Simulation summary

formula & theory & remark & maximum site-projected spin moment [μB] & experimental value \\
\hline
calcite-type FeCO3 & DFT (PBE) & not the ground state & 3.717 & ordered moment 5 μB (calcite type, for Fe, neutron diffraction) \\